Calculated properties

[DFT (LDA)] wz-AlN with a cation-site B concentration of 8.33%, (0001) film at 0% biaxial strain, one quasi-random Al44B4N48 cell, uniform polarization reversal through the layered hexagonal structure: spontaneous polarization Ps (half the switched charge along c) = 139.9 μC cm⁻²
[r²SCAN+rVV10] a free-standing (001) film of 6 cation layers cut from polar orthorhombic (Pca21) ZrO2, polar axis c, with 2 NH3 taken up on each face per 27 Å² cell, faces named by its polarization as cut (remark: not checked against measurements; the film left that phase as it relaxed, and what it became depends on the search): average M–NH3 bond length for NH3 attached to 1 metal center at the P+ surface = 2.38 angstrom, mean Bader charge on NH3 bonded to 1 cation at the positive polar face = 0.04 e, average metal–oxygen bond distance for O bonded to 2 cations at the positively poled surface = 2.04 angstrom, avg. Bader charge of O (CN = 2, +P surface) = -1.29 e, average metal–oxygen bond distance for O bonded to 4 cations at the positively poled surface = 2.21 angstrom, avg. Bader charge of O (CN = 4, +P surface) = -1.37 e